Calculated properties

wurtzite AlN [P63mc], B on Al's site next to interstitial N, charge +2, spin 1/2, about Cs symmetry by DD-PBE0 on HSE06 geometries -> summed spin population Σρ(Al) 0.09 electrons, summed spin population Σρ(B) -0.01 electrons, summed spin population Σρ(N) 0.92 electrons
α-Al$_{2}$O$_{3}$, Ge-Ca pair (Ge$_{\mathrm{Al}}$–Ca$_{\mathrm{Al}}$), q = +1, S = 1/2, approximately C1 symmetry by r2SCAN on HSE06 geometries -> summed spin population Σρ(Al) -0.01 electrons, summed spin population Σρ(Ca) 0.01 electrons, summed spin population Σρ(Ge) 0.00 electrons, summed spin population Σρ(O) 1.00 electrons